noncrystalline SiO2 surface with 4.1 OH per 100 Å², etch step (*O)2SiF2 + HF(g) + iPrOH(g) → (*O)SiF3 + *OH + CH3(CH(CH3)(OH))(g) (HF breaking the Si-O back bond, with iPrOH as the proton's relay; once the site has reacted with 1 HF), cleavage of the 1.61 Å bond of the Si initially coordinated by F at 1.57 and 1.58 Å and O at 1.60 and 1.61 Å, cell area 1.45 nm² by rev-vdW-DF2//r2SCAN+rVV10 (remark: r2SCAN+rVV10 missed its lab check on barriers; one patch of a glass that a learned potential made; one site of one small amorphous model; the surface is metastable, as it has a lower form) => activation barrier (from the adsorbed state) 0.49 eV, transition-state energy (relative to the separated reactants) -1.00 eV, reverse barrier (from the adsorbed products) 0.27 eV, overall barrier (largest rise from any state to a later one, desorption included) 0.89 eV
Al8Mo3 [C2/m], complex of one Mo atom on an Al site and one Al vacancy, unit cell angle β = 101° by PBEsol (remark: the same calculation in r2SCAN missed its lab check on diffusion in compounds; a lower path may exist) => migration barrier (along a) 2.36 eV, activation energy of diffusion, formation plus migration (along a, stoichiometric crystal at 300 °C) 5.01 eV, migration barrier counted from the lowest metastable state on its path (along a) 1.85 eV, migration barrier (along b) 1.77 eV, activation energy of diffusion, formation plus migration (along b, stoichiometric crystal at 300 °C) 4.43 eV, migration barrier counted from the lowest metastable state on its path (along b) 1.44 eV
tantalum mononitride [P-6m2], WC-type, uniaxial compression along [2-1-10], other stress components relaxed by r²SCAN => transverse strain (along [0001], at 0.8% compressive strain) 0.1 %, transverse strain (along [0001], at 2% compressive strain) 0.3 %, transverse strain (along [0001], at 4% compressive strain) 0.6 %, transverse strain (along [0001], at 6% compressive strain) 0.9 %, transverse strain (along [0001], at 8% compressive strain) 1.3 %, transverse strain (along [0001], at 10% compressive strain) 1.6 %
clean Ru(0001), reaction HfCpCl3 → Hf(C5H5)Cl2* + Cl* (HfCpCl3 = trichloro(cyclopentadienyl)hafnium) at a full inhibitor layer of aniline (bound by aniline → C6H6N* + ½ H2; 1.9 per nm²), cell footprint 1.57 nm² by r2SCAN+rVV10 (remark: an unconfirmed saddle; the inhibitors move aside, over an unknown barrier) => reacting Hf-Cl distance at the transition state 3.58 Å, reacting Hf-Ru distance at the transition state 2.58 Å, reacting Cl-Ru distance at the transition state 2.41 Å
clean Mo(110), reaction Ru(EtCp)2 → Ru(EtCp)* + EtCp* (Ru(EtCp)2 = bis(ethylcyclopentadienyl)ruthenium) at a full inhibitor layer of bis(dimethylamino)dimethylsilane (bound by SiMe2(NMe2)2 → SiC6H17N2* + ½ H2; 2.0 per nm²), cell footprint 1.54 nm² by optB88-vdW//r2SCAN+rVV10 (remark: not checked against measurements; the inhibitors move aside, over an unknown barrier) => reaction energy (from the separated reactants to the adsorbed products) -0.43 eV
antipolar orthorhombic (Pbca) Hf0.5Zr0.5O2 with Pb on 6.25% of the cation sites and compensating vacancies on 3.12% of the O sites, stress-free, one quasi-random Hf15Zr15Pb2O62 cell by r2SCAN+rVV10 => mean Bader charge of Pb 1.37 e, mean Bader charge of Hf 2.72 e, mean Bader charge of Zr 2.68 e, mean Bader charge of O -1.35 e
amorphous Ga-Zn mixed oxide with a molar Ga-to-Zn ratio of 1:5, Zn atom (bonded to 4 O; 3.33 Å from the defect) at an O vacancy (charge 0; the missing O was bonded to 1 Ga and 3 Zn; nearest metals Zn at 1.3 Å, Zn at 1.6 Å, Zn at 1.8 Å, Ga at 2.3 Å and Zn at 3.3 Å) by r²SCAN (remark: such values missed their lab check; a learned potential made the glass) => quadrupole coupling C_Q of ⁶⁷Zn 27.0 MHz, field-gradient asymmetry η 0.78
fcc Ag0.917Cu0.083 with random site occupancy by r²SCAN => mean Bader charge of Ag -0.01 e, mean Bader charge of Cu 0.11 e
Y2CdGe2 [P4/mbm], r²SCAN geometry by PBEsol + Boltzmann transport with a constant mean free path (remark: the same calculation in r2SCAN missed its lab check; a component's sign depends on the scattering that is assumed) => ordinary weak-field Hall coefficient at 295 K (negative if electron-like) (field along a) -3.26 ×10⁻¹⁰ m³/C, ordinary weak-field Hall coefficient at 295 K (negative if electron-like) (field along c) 17.8 ×10⁻¹⁰ m³/C, ordinary weak-field Hall coefficient at 295 K (negative if electron-like) (averaged over directions) 3.77 ×10⁻¹⁰ m³/C
α-In2Se3 homobilayer (both tetrahedrally coordinated sides at the interface) switching from AcBbA BcCaB to AcBbA CaAbC by interlayer sliding, layers pressed together at 0.5 GPa, registry given from bottom to top, anions as capital letters by LDA (remark: not checked against measurements; a layer's own planes slip at some shifts, so it may keep its form only by symmetry; a change to the β form may be easier than sliding) => sliding barrier 28.01 meV per unit cell, sliding barrier per area 2.040 meV/Å²
the gas-phase ligand exchange RhCl(PF3)2 + SiH2Cl2 → RhH(PF3)2 + SiHCl3 by r2SCAN-D4//ωB97X-D3(BJ) (remark: not checked against measurements) => transition-state enthalpy at 298 K (relative to the separated reactants, singlet path, step 2 of 2) -57.0 kJ/mol
Si(100)-(2×1), with one Cl on each dimer atom, Al atom (in C4H10AlO; bonded to O and C, and to Cl of the surface) of reacted AlMe2(OiPr) (split into C4H10AlClO (with Cl from the slab, with no bond to the surface) and CH3 (on Si)), coverage 0.85 per nm² by HSE06 ΔSCF on r2SCAN+rVV10 geometries (remark: its lab check passed, but had no case like this; its calibration, in a metal, may not carry over; other products may be lower) => core-level Al 2p3/2 binding energy (from the vacuum level of the adsorbate-free surface, calibrated to one measured line) 79.60 eV
O-site F dopant in amorphous InGaZnO (In/Ga/Zn = 4/2/3), O site, originally CN = 3 with r(O–In) = 2.05, 2.10, 2.11 Å by DD-PBE0 (remark: a learned potential made the glass; not checked against measurements; one site in one model) => transition level below conduction band (+1/-1) -0.33 eV
AlMe2(OiPr) adsorbed on hydroxylated monoclinic ZrO2(-111), with 4.5 bridging OH per nm², coverage 0.75 per nm², intact by r2SCAN+rVV10 (remark: not checked against measurements; counts from the monomer, though the vapour can be largely dimers; a bond of the surface opens) => adsorption energy (negative if bound) -3.15 eV
Ru2Si [Pnma], freestanding 0.62-nm-thick (001)-oriented thin film, 10 atomic planes, both surfaces ending in Si 0.24 Å above the adjacent Ru plane as cut by PBEsol on rescaled r2SCAN geometries (remark: this method missed its lab check on elements' work functions) => work function 4.55 eV
I substitutional at the Se site of freestanding single-layer 2H-WSe2 by HSE06 (remark: not checked against measurements) => formation energy when neutral (from solid I and solid Se) 2.54 eV